Calculated properties

Q: What does r2SCAN give for triclinic CaAu<sub>6</sub>Al<sub>3</sub> (space group No. 1)?
A: The absorption cross section per unit volume of a small sphere in water from 400 to 700 nm is 18 μm²/μm³ and the absorption cross section per unit volume of a small sphere in water from 700 to 1350 nm is 3.1 μm²/μm³.

Q: What does r2SCAN give for tetragonal Ti<sub>2</sub>TaZn (space group No. 123)?
A: The absorption cross section per unit volume of a small sphere in water from 400 to 700 nm is 13 μm²/μm³ and the absorption cross section per unit volume of a small sphere in water from 700 to 1350 nm is 4.5 μm²/μm³.